With DFT-r2SCAN, we obtain for tetragonal LaTiPt₂Ga (space group I4̄m2, No. 119) an electron-phonon resistivity at 300 K of 65.1 uOhm cm.

With DFT-r2SCAN, we obtain for monoclinic Na₃LiSr₂O₄ (space group Cm, No. 8) (biaxial ε∥ = -1%, (100) plane) (remark: without LO-TO splitting) a top zone-centre optical mode of 484 cm^-1.

With PET-OMat-S (machine-learned potential), we obtain for tetragonal ZrNbSi₂Sb₂ (space group P4mm, No. 99) an E_form of -0.51 eV atom⁻¹.

Calculations on trigonal Nb₇MoC₄ (space group P3m1, No. 156) with DFT-PBEsol yield a DOS within ~0.4 eV of EF of 0.492 states/eV per atom, a VRH shear modulus G of 103.9 GPa, an aggregate Young's modulus Y (VRH) of 272.2 GPa, a frequency of the highest optical mode at Γ in the computed cell of 658.5 cm^-1, a ΔE_mix vs. P3̄m1 Mo₂C and P3̄m1 Nb₂C of -10.04 meV/atom and a polycrystalline Poisson's ratio ν (Hill average) of 0.309.

With DFT-r2SCAN, we obtain for trigonal TaNbSiC₃ (space group P3m1, No. 156) (with the lattice vectors of TaCrSiC₃) a DOS within ~0.2 eV of EF of 0.391 states/eV per atom.

With DFT-r2SCAN, we obtain for orthorhombic Be₄ZrTi (space group Immm, No. 71) (biaxial ε∥ = -1%, (001) plane) (remark: without LO-TO splitting) a top zone-centre optical mode of 634 cm^-1.

With DFT-HSE06, we obtain for tetragonal MnNi₂CuN (space group P4/mmm, No. 123) (remark: not the ground state) an E_form of -0.20 eV atom⁻¹.

Calculations on tetragonal In₅AsSb₄ (space group I4̄m2, No. 119) with PET-OMAD-S (machine-learned potential) yield an E_form of -0.09 eV atom⁻¹.

Calculations on Cu2Sb-type MnAlGe (space group P4/nmm) (+2% uniaxial strain along [001], other dimensions held) with DFT-PBEsol (remark: without LO-TO splitting) yield a top zone-centre optical mode of 316 cm^-1.

Calculations on BaLaZr2O5 (space group P4/mmm) with DFT-PBEsol yield a lowest zone-center optical phonon frequency (negative if imaginary) of 63.31 cm^-1, a phonon-limited basal-plane resistivity at 300 K of 61.66 uOhm cm, an e-ph resistivity at 300 K (I ∥ c) of 174.6 uOhm cm, an electron-phonon coupling parameter of 0.579 and a conduction-electron mean free path at 300 K of 3.928 nm.

Calculations on YPd2Al (space group P63/mmc) (at 12 GPa) with DFT-PBEsol (remark: without LO-TO splitting) yield a top zone-centre optical mode of 337 cm^-1.

With DFT-r2SCAN, we obtain for tetragonal InAl₂Sb₃ (space group I4̄m2, No. 119) a VRH shear modulus G of 28.72 GPa, an aggregate Young's modulus Y (VRH) of 72.70 GPa, an elastic stiffness c11 of 95.76 GPa, an elastic stiffness c12 of 21.51 GPa and an elastic stiffness c13 of 38.44 GPa.

Calculations on RhCu2Ga (space group P4/mmm) (+3% uniaxial strain along [110]) with SevenNet-0 (machine-learned potential) yield a lowest zone-center optical phonon frequency (negative if imaginary) of 108.2 cm^-1.

With DFT-r2SCAN, we obtain for trigonal WVSi₂C₄ (space group P3m1, No. 156) a DOS within ~0.2 eV of EF of 0.381 states/eV per atom.

Calculations on monoclinic Nb₈Ni₃Ru (space group C2/m, No. 12) (biaxial ε∥ = -3%, (001) plane) with DFT-r2SCAN yield a V/N of 15.3 Å³ per atom.

With DFT-PBEsol, we obtain for orthorhombic InB₃Sb₂As₂ (space group Amm2, No. 38) (biaxial ε∥ = -3%, (001) plane) (remark: without LO-TO splitting) a top zone-centre optical mode of 604 cm^-1.